Simulation summary

the RPA on formation and cohesion (on PBEsol's orbitals) run on LaBr₂Cl [P2₁/m] finished: energy of formation from the elements within the RPA = -2.36 eV atom⁻¹